COTi2 (I41/amd, #141), (110) facet, 7.5 Å thick film | PBEsol | density of states within about 0.2 eV of the Fermi level: 0.480 states/eV per atom